hcp iron by DFT (PBEsol) (remark: doubtful) → energy relative to bcc -26.13 meV atom⁻¹
hcp nickel [P6₃/mmc] by MACE-MPA-0 (machine-learned potential) → energy relative to bcc -70.34 meV atom⁻¹
Ta [Fm-3m] by DFT (PBEsol) (remark: doubtful: it includes the strain energy of another functional's geometry) → energy relative to bcc 266.6 meV atom⁻¹
Nb (niobium) [Fm3̄m] by PET-MAD-S 1.6 (machine-learned potential) → energy relative to bcc 339.9 meV atom⁻¹
hexagonal close-packed titanium by GFN1-xTB (tight binding) → energy relative to bcc -138.1 meV atom⁻¹
fcc cobalt, initial space group Fmmm, No. 69 by MEAM (force field) → energy relative to bcc -43.68 meV atom⁻¹
Mo [P6/mmm] by DFT (PBEsol) (remark: doubtful: it includes the strain energy of another functional's geometry) → energy relative to bcc 420.5 meV atom⁻¹
fcc chromium by DFT (r2SCAN) (remark: doubtful: it includes the strain energy of another functional's geometry) → energy relative to bcc 471.5 meV atom⁻¹
K [Fm-3m] by PET-MAD-S 1.6 (machine-learned potential) → energy relative to bcc -0.22 meV atom⁻¹
Cs [P63/mmc] by rSCAN (remark: doubtful: it includes the strain energy of another functional's geometry) → energy relative to bcc 2.01 meV atom⁻¹
Cu [Fm-3m] by GFN1-xTB (tight binding) → energy relative to bcc -20.70 meV atom⁻¹
In (indium) [P6₃/mmc], initial symmetry P63/mmc by PET-OMat-S (machine-learned potential) → energy relative to bcc -10.00 meV atom⁻¹